Calculated properties

DFT (r2SCAN) predicts that Ra3FeO5 (I422) has a density of 7.98 g/cm³, an energy above the convex hull of competing phases of -8 meV atom⁻¹ and an atomisation energy per atom of 4.98 eV atom⁻¹.